Calculated properties

crystal	symmetry	theory	theoretical E_g [eV]
ordered HfRhGa0.5Al0.5	P-6m2, #187	LAK	0.00